Calculated properties

At the r2SCAN meta-GGA level, an O vacancy holding two H (charge +1; as two H on metals; the missing O was bonded to 2 In, 1 Ga and 1 Zn; nearest metals In at 2.1 Å, Zn at 2.2 Å, Ga at 2.3 Å, In at 2.7 Å and Zn at 3.1 Å) in amorphous InGaZnO4 (remark: not checked against measurements; a learned potential made the glass; the structure isn't a minimum in HSE06; this form is never the stable one in HSE06) shows a standard deviation of the whole ESR pattern from In, Ga and H hyperfine splittings of 22.7 mT, a standard deviation of the whole ESR pattern from In, Ga and H hyperfine splittings (without the nucleus that adds most) of 16.7 mT and a participation ratio of the spin (as a share of a cell of about 170 atoms) of 0.038.
According to DFT (PBEsol), the band of the Si-O stretch of OH bonded to Si (mixed with the Si-O stretch of O bonded to Hf and Si; motion of the slab's own bonds; 2 modes per cell) at the reacting site after the step O-H* + O-Hf(C5H5)(NMe2)2* → (O)2Hf(C5H5)(NMe2)* + HNMe2 (earlier: HfCp(NMe2)3 binds at O-H and loses NMe2 as HNMe2) on a-SiO$_{2}$ (4.1 OH/nm²) (1.5 nm² cell) (remark: such values missed their lab check in r2SCAN+rVV10; one small patch, and a learned potential made the glass; the product may have lower forms) has a harmonic wavenumber (intensity-weighted mean) of 956 cm-1.